{"formula": "AlIr (11-20)", "sg": "R-3m, No. 166", "case": "4.2 Å slab", "xc": "LDA", "surface energy [J/m²]": 2.56}